First-principles data

Formula  Space group  Case  Functional  Average nearest-neighbor distance [Å]  Average S-site bond length (4 nearest neighbors) [Å]
ordered Mg0.5Cd0.5S  P3m1  at the lattice parameters of MgCdSe2  PBEsol  2.591  2.605